DFT-HSE06 gives Ca1 Cr1 La1 Mo1 O6 (Pc) a HSE06 bulk modulus of 189.6 GPa, an elastic shear modulus μ at the HSE06 level of 84 GPa and a HSE06 Young's modulus of 220 GPa.
DFT-HSE06 gives PrInTe2 (R-3m) a HSE06 bulk modulus of 28 GPa, an elastic shear modulus μ at the HSE06 level of 19 GPa and a HSE06 Young's modulus of 46 GPa.